PBEsol ΔSCF on r²SCAN+rVV10 geometries run on clean monoclinic ZrO2(-111) surface, surface Zr atom (bonded to 6 O, and to O of the adsorbate; 1.4 Å below the adsorbate-free surface's top heavy atom; one of 2 alike) beside reacted EtCOOH (split into C3H5O2 (on Zr) and H (on O)), coverage 0.75 per nm² (remark: its lab check passed, but had no case like this; its calibration, in a metal, may not carry over; other products may be lower; less sure for a transition metal in a compound) finished: Zr 3d5/2 binding energy (referenced to the vacuum level of the adsorbate-free surface, calibrated to one measured line) = 186.39 eV